Calculated properties

With HSE03+SOC, we obtain for a Sn substitutional on Al in Nb₂AlC MAX phase (1/8 substitution) a density of states within about 0.4 eV of the Fermi level of 0.317 states/eV per atom. With WC, we obtain for BaAuO₂ [P6₃/mmc] (remark: doubtful: it includes the strain energy of another functional's geometry) an energy of formation of -1.4 eV per atom. With r2SCAN meta-GGA, we obtain for Cu substituting for Zn in TiZnIn2 [P4/mmm] (1 in 8) a density of states within about 0.4 eV of the Fermi level of 0.350 states/eV per atom. With r2SCAN meta-GGA, we obtain for a neutral vacancy on the In sublattice in InPO₄ (indium orthophosphate) [I4₁/amd] (36-atom supercell, referenced to the pure elements) a defect formation energy of 10.1 eV.